formula	space group	case	functional	mean Hubbard parameter U from r2SCAN linear-response calculations [eV]	average metal–ligand intersite Hubbard V from linear response (r2SCAN) [eV]
Cr3KS5	C2/m	element: Cr	r2SCAN+U+V	5.74	0.46
Cd2MnO4	Pbam	element: Mn	r2SCAN+U+V	7.28	1.16